compound  symmetry  case  theory  result
AlB₂PAs₂  Imm2  sulfur incorporated on the arsenic sublattice, 1/18 substitution  DFT-r2SCAN  a-axis lattice constant 3.520 angstrom; unit-cell parameter b 10.52 angstrom; cell parameter along the c axis 5.092 angstrom; ⟨d⟩ from the doped site to its 3 NNs 2.162 angstrom; volume change per atom -0.409 %
V₂Sn₂S₃Se₅  Cm  -  rVV10  a-axis lattice constant 13.34 angstrom; unit-cell parameter b 3.580 angstrom; cell parameter along the c axis 12.83 angstrom; D_calc 5.099 g/cm3; mean nearest-neighbour distance 2.537 angstrom; angle β between the conventional lattice vectors a and c 118.0 deg
Mg₆LaSc  P4/mmm  -  DFT-r2SCAN  a-axis lattice constant 5.158 angstrom; cell parameter along the c axis 7.382 angstrom
Fe₅PtPd₄  P4/mmm  lithium incorporated on the palladium sublattice (site 1 of 2), 25% Li-doped  DFT-PBEsol  a-axis lattice constant 2.649 angstrom; cell parameter along the c axis 18.82 angstrom; ⟨d⟩ from the doped site to its 12 NNs 2.680 angstrom; volume change per atom -0.365 %
MgZr2In  P4/mmm  -  DFT-r2SCAN  a-axis lattice constant 4.422 angstrom; cell parameter along the c axis 4.466 angstrom
Cu₂MoO₅  C2/m  -  DFT-r2SCAN  a-axis lattice constant 9.520 angstrom; unit-cell parameter b 6.466 angstrom; cell parameter along the c axis 8.056 angstrom
CdSnAsSb  I212121  P substituting for Sb, 25% P  DFT-r2SCAN  a-axis lattice constant 6.265 angstrom; unit-cell parameter b 6.305 angstrom; cell parameter along the c axis 12.30 angstrom; ⟨d⟩ from the doped site to its 4 NNs 2.580 angstrom; volume change per atom -3.853 %
In₃GaAl₄N₈  R3̄m  phosphorus incorporated on the nitrogen sublattice (next to 6 Al), 3.12% P-doped  DFT-r2SCAN  a-axis lattice constant 3.076 angstrom; cell parameter along the c axis 60.63 angstrom; ⟨d⟩ from the doped site to its 6 NNs 2.296 angstrom; volume change per atom 3.332 %